Calculated properties

compound & symmetry & case & theory & result \\
\hline
HfPt2Si2 & I4/mmm & - & HSE & theoretical band-gap energy 0.00 eV \\
3C-carborundum & F$\bar{4}$3m & substitutional vanadium on the Si site, 6.25% V & TM & net spin magnetic moment per cell 0.918 μ_B; largest local spin magnetic moment μ$_{spin}$ 0.767 μ_B \\